Computed values

compound  symmetry  functional  result
orthorhombic TlAgCu2Br4  I222  r²SCAN+rVV10  minimum Cu–Br interatomic distance 2.27 angstrom; minimum Ag–Br interatomic distance 2.72 angstrom; minimum Tl–Br interatomic distance 3.36 angstrom
monoclinic KLi3Cu4F12  C2/m  r²SCAN+U  minimum Cu–F interatomic distance 1.88 angstrom; minimum Li–F interatomic distance 1.95 angstrom; minimum K–F interatomic distance 2.68 angstrom
cubic TaPtAl  F-43m  r²SCAN  minimum Pt–Al interatomic distance 2.61 angstrom; minimum Ta–Pt interatomic distance 2.61 angstrom
tetragonal LiEu2  I4/mmm  r²SCAN  minimum Li–Eu interatomic distance 3.53 angstrom
NiIrPt2  R3m  r²SCAN  minimum Ni–Ir interatomic distance 2.54 angstrom; minimum Ni–Pt interatomic distance 2.61 angstrom; NN Pt–Pt separation 2.72 angstrom
tetragonal Ca2Au3GaGe4  P-4m2  r²SCAN  minimum Au–Ge interatomic distance 2.48 angstrom; minimum Ga–Ge interatomic distance 2.63 angstrom; minimum Ca–Ge interatomic distance 3.25 angstrom
monoclinic Na3Sm2SbTe6  C2/m  r²SCAN+rVV10  minimum Sb–Te interatomic distance 3.07 angstrom; minimum Sm–Te interatomic distance 3.13 angstrom; minimum Na–Te interatomic distance 3.20 angstrom
rhombohedral PdPt4Zn2  R-3m  r²SCAN  minimum Pt–Zn interatomic distance 2.61 angstrom; NN Pd–Pd separation 2.78 angstrom
rhombohedral RbNa2CeBr6  R3  r²SCAN+U  minimum Na–Br interatomic distance 2.92 angstrom; minimum Ce–Br interatomic distance 2.93 angstrom; minimum Rb–Br interatomic distance 3.34 angstrom
orthorhombic PbAc3Te2  Immm  r²SCAN+rVV10  minimum Pb–Ac interatomic distance 3.33 angstrom; minimum Ac–Te interatomic distance 3.37 angstrom
La3MgAl2  P-3m1  r²SCAN  minimum La–Al interatomic distance 3.24 angstrom; minimum La–Mg interatomic distance 3.36 angstrom
Ba2MgSe3  Pnma  r²SCAN+rVV10  minimum Mg–Se interatomic distance 2.55 angstrom; minimum Ba–Se interatomic distance 3.22 angstrom
monoclinic Bi2MgMnO6  P21/c  r²SCAN+U  minimum Mn–O interatomic distance 1.91 angstrom; minimum Mg–O interatomic distance 2.07 angstrom; minimum Bi–O interatomic distance 2.32 angstrom
tetragonal Ni4AuZn5  P4/mmm  r²SCAN  minimum Ni–Zn interatomic distance 2.48 angstrom; NN Au–Au separation 2.73 angstrom
rhombohedral Y8GaP3Te4  R-3m  r²SCAN+rVV10  minimum Y–P interatomic distance 2.82 angstrom; minimum Y–Ga interatomic distance 2.84 angstrom; minimum Y–Te interatomic distance 3.11 angstrom
tetragonal CaGa6  P4/mmm  r²SCAN  NN Ga–Ga separation 2.45 angstrom; minimum Ca–Ga interatomic distance 3.25 angstrom
LaPd3Al2  Cmcm  r²SCAN  minimum Pd–Al interatomic distance 2.48 angstrom; minimum La–Pd interatomic distance 2.94 angstrom
trigonal NaTlSrF6  P-31c  r²SCAN  minimum Tl–F interatomic distance 2.17 angstrom; minimum Na–F interatomic distance 2.28 angstrom; minimum Sr–F interatomic distance 2.44 angstrom
monoclinic NaSb  P21/c  r²SCAN+rVV10  NN Sb–Sb separation 2.85 angstrom; minimum Na–Sb interatomic distance 3.21 angstrom
monoclinic K3LaNp2Te6  C2/m  r²SCAN+rVV10  minimum Np–Te interatomic distance 3.18 angstrom; minimum La–Te interatomic distance 3.23 angstrom; minimum K–Te interatomic distance 3.48 angstrom
triclinic C11H9NO2Se  P-1  r²SCAN+rVV10  minimum C–H interatomic distance 1.08 angstrom; minimum C–N interatomic distance 1.32 angstrom; NN C–C separation 1.38 angstrom; minimum O–Se interatomic distance 1.62 angstrom
tetragonal Ca2Ir3PtSn4  P-4m2  r²SCAN  minimum Ir–Sn interatomic distance 2.59 angstrom; minimum Pt–Sn interatomic distance 2.66 angstrom; minimum Ca–Sn interatomic distance 3.35 angstrom
cubic Ni2GaAl  Fm-3m  r²SCAN  minimum Ni–Al interatomic distance 2.48 angstrom; minimum Ni–Ga interatomic distance 2.48 angstrom
orthorhombic RbCu2I3  Pnma  r²SCAN+rVV10  NN Cu–Cu separation 2.58 angstrom; minimum Cu–I interatomic distance 2.60 angstrom; minimum Rb–I interatomic distance 3.61 angstrom